Simulation summary

cubic tantalum in #229, Cu interstitial defect (Cu(i)); PBEsol on r2SCAN geometries (remark: not checked against measurements); solution energy of Cu relative to bulk Cu: 3.78 eV
Al2O3 glass, one Ar atom, lowest-energy site in one cell, centered 2.31 Å from the nearest atom of the pristine glass, shortest contact Ar–O 2.54 Å; r2SCAN+rVV10 (remark: not checked against measurements; a learned potential made the glass); E_sol (vs. free gas, < 0 if bound): 1.10 eV; E_sol(with ZPE) − E_sol(without ZPE): 0.03 eV
excess Cu atom in non-crystalline Ta50Si20N30, optimized from starting points in the largest free-volume pockets, avg. over sites; r2SCAN (remark: not checked against measurements; a learned potential made the glass); solution energy relative to bulk Cu: 0.46 eV
amorphous Si40C44H60 (SiC:H, [H] = 42 at.%), one He atom, lowest-energy site in one cell, centered 2.12 Å from the nearest atom of the pristine glass, shortest contact He–H 2.13 Å; r2SCAN on r2SCAN+rVV10 geometries (remark: not checked against measurements; the glass is a bond-switching model); E_sol (vs. free gas, < 0 if bound): 0.08 eV